Computed values

Nb6Zn7 [R-3m] (-1.5% biaxial strain in the (0001) plane) was studied in LDA, where its D(E) averaged from about 0.4 eV below to about 0.4 eV above E_F equals 0.638 states/eV per atom and its mean in-plane stress σ_∥ (positive = tensile) equals -5.277 GPa.

rorisite (CaFCl) [P4/nmm] was studied in GGA-PBEsol, where its lowest q = 0 optical phonon frequency ν_opt (minus sign if imaginary) equals 141.8 1/cm.

GaB5N4P2 [Cm] was studied in PBE+D3(BJ), where its density equals 2.700 g cm⁻³, its mean nearest-neighbour distance equals 1.572 Å, its cell parameter a equals 14.63 Å, its b lattice parameter equals 2.806 Å, its lattice constant c equals 9.028 Å and its interaxial angle β in the conventional cell equals 126.7 deg.

Within r²SCAN, a two-dimensional structure of SnHfS2Se2 is found to have a formation energy from the elements of -0.99 eV atom⁻¹.

Within LDA, Fe3Co2Pd2 [R3m] (-2.4% uniaxial strain along [0001]) is found to have a net magnetization of 1.57 μB per atom.

WAlN2 [Pmm2] was studied in RPBE, where its formation energy from the elements equals -0.36 eV atom⁻¹.

layered hexagonal AlN (ε_biax = -0.75% in the (10-10) plane) was studied in r²SCAN, where its total energy per atom referenced to zero strain equals 1.295 meV per atom and its mean in-plane stress σ_∥ (positive = tensile) equals -2.589 GPa.

Within GGA-PBE, W [Im-3m] is found to have a N(E_F) of 0.419 states/eV per atom and a ⟨v_F⟩ of 8.326 10⁵ m/s.